Computed values

LaRu3Si2 (P6/mmm, no. 191), +1% biaxial strain parallel to (10-10) by r2SCAN -> density of states within about 0.2 eV of the Fermi level 0.880 states/eV per atom
InGaAlN3 (P21) by RPBE (remark: doubtful: it includes the strain energy of another functional's geometry) -> energy of formation -0.4 eV/atom
CdHgAsCl (P3m1, no. 156) by optB88-vdW -> calculated band gap 0.0 eV
AlCoPtNi (Pmmm), +2% uniaxial strain along [001] by PBEsol -> volume 12 Å³/atom